Compound	Symmetry	Method	Surface formation energy [J m⁻²]
Nowotny–Juza lithium zinc phosphide(331) surface	-	DFT-r2SCAN	0.68
Ag₄Ta₇SbF₄₈(001) surface	No. 1	r2SCAN+D4	0.16